We ran hybrid DFT (HSE06) on Y₅ScN₆ (yttrium scandium nitride) in C2/m, monoclinic and found that its theoretical widest gap near the Fermi level is 1.075 eV and its theoretical gap between filled and empty levels is 1.075 eV. We ran hybrid DFT (HSE06) on the point defect Mg(Ge) in pyrite-type GeN₂ (doped with 25% magnesium) (remark: doubtful: the cells may be in different spin or electronic states, so their differences needn't come from the stated change) and found that its theoretical widest gap near the Fermi level is 1.847 eV.